Simulation summary

| crystal | symmetry | theory | energy above hull [meV/atom] | density [g/cm³] |
|---|---|---|---|---|
| Fe2ZrF8 | C2/m | r²SCAN+U | 70 | 4.01 |